Q: What does EAM (force field) give for Al$_{3}$PtTa$_{2}$ [P6$_{3}$/mmc, No. 194] (remark: doubtful: it relaxed to a cell whose proportions differ from the given one's by over 8%)?
A: The bulk modulus is 134 GPa.